[transition-state theory on r2SCAN+rVV10] clean (110)-oriented AlAs surface, reaction SbH3(g) → SbH2* + H* (dissociative adsorption; SbH2 goes to the Al atom and H to the As atom) at two bonded surface atoms (bare Al and bare As), slab area 1.36 nm² per cell (remark: this method missed its lab check on barriers): log10 of the barrier-crossing rate in s⁻¹ per vacant site from the gas phase at 400 °C and 1 Torr = 1.4, log10 of the barrier-crossing rate in s⁻¹ per vacant site from the gas phase at 550 °C and 1 Torr = 1.7, log10 of the barrier-crossing rate in s⁻¹ per vacant site from the gas phase at 700 °C and 1 Torr = 1.9, log_10 k(400 °C) for barrier crossing by the adsorbed reactant (k in s⁻¹) = 6.5, log_10 k(550 °C) for barrier crossing by the adsorbed reactant (k in s⁻¹) = 7.6, log_10 k(700 °C) for barrier crossing by the adsorbed reactant (k in s⁻¹) = 8.4
[LAK on r2SCAN geometries] MgZnO2 (Pmc21) with Hf on 6.25% of the Mg sites (1.3×10²¹ cm⁻³), ordered alloy, periodic array of neutral dopants, at the undoped r2SCAN lattice, no spin-orbit coupling (remark: not checked against measurements): VBM shift upon doping, with host-core alignment = -0.077 eV, valence-band-edge spectral weight after doping = 89 %, proportion of the VBM wavefunction residing on Hf = 0.2 %, shift of the conduction band minimum on doping, referenced to the host atomic cores = -0.134 eV, conduction-band-edge spectral weight after doping = 99 %, atom-projected weight of Hf at the conduction band edge EC = 2.3 %
[r2SCAN with half a core hole] amorphous indium-gallium oxide (2:1 In:Ga), O atom (neighbours Ga at 1.87 Å (which has 5 O), In at 2.17 Å (6 O), In at 2.28 Å (6 O), In at 2.41 Å (6 O)), no defects, quench #8, broadening = 1 eV, energy calibrated to expt. ZnO peak (remark: not checked against measurements; a learned potential made the glass): O K-edge σ_abs at peak 1 of 2 = 1.54 Mb, peak absorption cross section at the oxygen K edge (2nd peak out of 2) = 0.94 Mb
[HSE06] ordered In0.75Al0.25As (P-43m, No. 215), Pt_In center, ordered alloy: nearest-neighbour Pt–As distance, charge state +1 = 2.43 Å, magnitude of the Pt displacement from its lattice site for defect charge +1 = 0.09 Å
[rev-vdW-DF2//r2SCAN+rVV10] bulk InF3 (R-3c), etch reaction InF3(s) + CH3CN(g) → InF3(CH3CN)(g) (remark: only r2SCAN+rVV10 has a lab check's verdict): ΔE_rxn per atom removed (overall reaction) = 1.90 eV
[RPBE//rev-vdW-DF2] elementary step Al(C2H5)3Cl(ads) + Cu(ads) → Al(C2H5)2Cl(ads) + Cu(C2H5)(ads) on θ-CuAl2(101) (Al/Cu termination) (remark: this method puts whole depositions too far uphill): ΔE of reaction with adsorbates at infinite separation = -0.36 eV
[r2SCAN+rVV10 + spin-orbit coupling] F on As's site in free-standing monolayer arsenene (buckled honeycomb) (remark: the same atoms are lower as another defect; such values missed their lab check): (0/−1) charge transition level above the VBM = 1.47 eV, (0/−1) charge transition level below the CBM = 0.33 eV, ε(0/-1) − E_vac = -4.08 eV
[ωB97M-V/SMD//B3LYP-D4 with 12 explicit outer waters] aqueous [Ti(C7H4O3)(OH)4]²⁻, octahedral, singlet, ligand bound by 1 carboxyl O and 1 phenolic O; ligand, in any protonation state: salicylate: sum of IAO charges on the outer-shell water molecules = -0.55 e
[DD-PBE0 on r2SCAN geometries] an extra Co atom in amorphous SiOₓ with x = 1.5, mean over cells' lowest sites (remark: not checked against measurements; the glass is a bond-switching model; this method may prefer other sites): (+2/+1) charge transition level above the VBM = 1.46 eV, (+1/0) charge transition level above the VBM = 2.80 eV
[RPBE//rev-vdW-DF2] reaction SiH3N(CH3)2* → N(CH3)2* + SiH3* on Ru/Si-terminated CsCl-type RuSi(110) precovered with 12.3 O per nm², cell cross-section 0.97 nm^2 (remark: the surface itself rearranges; the layer rearranges into a lower form than its reference; an adsorbed state may be short-lived; it may split as it lands; counts from the reactant's rearranged layer; the top may be too high, as its layer is in a higher form than the reactant's; the search may have missed a lower arrangement of the layer; may include a further rebuilding of the surface; the reactant is unbound in this method, so this means little): forward barrier Ea,fwd, referenced to the adsorbed reactant = 2.68 eV
[PBEsol on r2SCAN geometries] Ge interstitial defect in hydrogenated amorphous silicon nitride with excess Si (SiN:H, 13 at.% H), Fermi level at the middle of the band gap (remark: not checked against measurements; the glass is a bond-switching model; no lower charge was tried): charge state with the lowest formation energy = 0.00 e
[LDA on r2SCAN+rVV10 geometries] free-standing rutile (P42/mnm) TiO2(110) slab with 6 cation layers, 2×1 in-plane supercell, bare slab, 2 Dy replacing Ti plus 1 O vacancy in a 38 Å² cell, dopants in the topmost cation layer (remark: the same calculation in r2SCAN+rVV10 missed its lab check; includes a lasting rearrangement of the host): Dy segregation energy relative to the film centre, negative when favourable = -0.472 eV per Dy
[r²SCAN] Ni2Al3 (P-3m1), Ta migration by the vacancy mechanism, on Al's site, paired with a vacancy of Al: Bader charge of Ta in the lowest-energy configuration = 1.18 e, Ta magnetic moment in the lowest-energy configuration = 0 μ_B, defect relaxation volume in the ground state = -0.4 Å^3, shortest Ta–Ni interatomic distance in the most stable configuration = 2.42 Å, shortest Ta–Al interatomic distance in the most stable configuration = 2.84 Å
[harmonic transition-state theory on RPBE//rev-vdW-DF2] reaction Al(CH3CH(CH2)CH3)(MeCp)* → Al(MeCp)* + CH3CH(CH2)CH3* on Al-terminated D023-ZrAl3(110) (remark: the saddle has no imaginary mode on a rigid slab): log₁₀ of the forward rate constant kf (s⁻¹) at 200 °C = 9.5, log₁₀ of the forward rate constant kf (s⁻¹) at 300 °C = 9.9, log₁₀ of the forward rate constant kf (s⁻¹) at 400 °C = 10.2, log₁₀(k_−1/s⁻¹), reverse step, per site with θ = 1 for each reacting adsorbate, T = 300 °C = 5.9
[r2SCAN on r2SCAN+rVV10 geometries] HfS2 (P-3m1) with P on 1.04% of the S sites (3.1×10²⁰ cm⁻³), bulk layered crystal, periodic array of neutral dopants, at the undoped r2SCAN+rVV10 lattice, no spin-orbit coupling (remark: not checked against measurements): doping-induced energy shift of the lowest VBM sublevel, minority spin = -0.209 eV, VBM spectral weight in the lowest of its split levels (minority spin) = 11 %, doping-induced energy shift of the second-lowest VBM sublevel, minority spin = -0.017 eV, spectral weight of the 2nd-lowest sublevel of the split VB edge for minority spin = 68 %, doping shift of the third-lowest component of the split valence band edge, minority spin = 0.523 eV, spectral weight, third-lowest split VBM level, minority spin = 16 %
[harmonic transition-state theory on RPBE//rev-vdW-DF2] reaction SiHCl3* → SiHCl2* + Cl* on Si-terminated MnP-type RhSi(011) (axes b < a < c) precovered with 7.6 Cl per nm², cell cross-section 1.58 nm^2 (remark: the layer rearranges into a higher form than its reference, and a lower one may exist; may be too fast, as any rise to the separated fragments isn't counted): log10(reaction probability per collision from the gas) at 300 °C, site blocking by the layer ignored = -35.9
[r²SCAN] wurtzite GaN, Fe_Ga-V_Ga associate, spin state with total moment 2 μB for defect charge 0 and 3 μB for defect charge -1 (remark: the spin is unsure; may be a broken-symmetry spin state): configuration coordinate displacement ΔQ for the 0/-1 transition = 1.34 amu^½ Å, maximum ionic displacement between the 0 and -1 charge states = 0.07 Å
[ωB97M-V//r2SCAN+rVV10] InMe3 adsorbed on AlN(10-10), with one OH on each top Al and one H on each top N, coverage 1.08 × 10¹⁴ cm⁻², molecular state (remark: not checked against measurements; the surface is metastable, as it has a lower form): adsorption energy E_ads (negative = exothermic) = -0.98 eV
[r2SCAN+rVV10//rev-vdW-DF2] reaction MoH2Cp2* + H* → MoH2(Cp)* + CpH* on Mo(110) (remark: this method puts whole depositions too far uphill; an adsorbate's ring lies on the surface, and has nearly left its metal): ΔE of reaction with adsorbates at infinite separation = 0.35 eV
[HSE06] Al vacancy near the interface of SiO2 on polar Al0.25Ga0.75N surfaces, 5.9 Å into the Al0.25Ga0.75N from interface 1, the metal face, (0001), of Al0.25Ga0.75N against SiO2, site bonded to 4 N (remark: one site in one model; not converged with the cell's size; an unsure charge correction; a broken-symmetry spin state; this method missed its lab check): effective electron correlation energy, U_eff, of the defect in charge state -1 = 0.56 eV
[r2SCAN on r2SCAN+rVV10 geometries] a-TiSi2O6, one Xe atom, at one cell's bottleneck, in a ring of 2 Ti, 5 Si and 7 O atoms, centred 1.53 Å from the nearest atom of the undisturbed glass, closest contact Xe to Ti 2.74 Å (remark: not checked against measurements; a learned potential made the glass; bonds of the glass change): overall permeation barrier along the optimal minimum-energy path (MEP) through the glass, referenced to the isolated gas species = 3.02 eV, diffusion barrier (highest point on the lowest-barrier path through the glass, relative to the lowest-energy site) = 2.95 eV
[r2SCAN+rVV10] wurtzite AlN with Zn on 12.5% of the cation sites and Ge on 12.5% of the cation sites, stress-free, one quasi-random Al36Zn6Ge6N48 cell, uniform polarization reversal through the layered hexagonal structure (remark: not checked against measurements): barrier height for polarization switching = 297.9 meV per formula unit, E_reversed − E_initial (dopants fixed in place) = -3.7 meV per formula unit, ½ΔP on switching, c-axis component = 135.7 μC/cm2
[rev-vdW-DF2] ring-opening reaction of cyclo[CH(O)CHCHCHCH]* to adsorbed CHCHCHCHCHO over Pt(111): C–C separation in the transition state of the bond undergoing scission = 2.18 Å, magnitude of the TS imaginary frequency with the slab atoms held fixed = 417 cm^-1, Q_ads^TS (Bader, net) = -0.18 e, ZPE difference between transition state and initial state = -0.09 eV
[r²SCAN] V-doped 3C-SiC (F-43m) with 3.12% of the C sites substituted (1.5×10²¹ cm⁻³), periodically repeated neutral impurity with 3m point symmetry, at the pure host's r2SCAN lattice constants, SOC not included (remark: not checked against measurements; its carriers are neither clearly free nor bound): spin magnetic moment per dopant atom = 2.99 μ_B, atom-resolved magnetic moment M(V) = 1.62 μ_B, magnetic moment on the atoms neighboring V = 0.07 μ_B